compound & case & method & remark & charge state of lowest formation energy over the whole Ge band gap [e] \\
\hline
GeO$_2$/Ge(111) interface with a nearby oxygen vacancy & distance to interface 1 = 4.7 Å, in a-GeO$_2$, Ge coordination number 2 & DFT (r2SCAN) & one site in one model; shallow levels aren't counted & 0.00 \\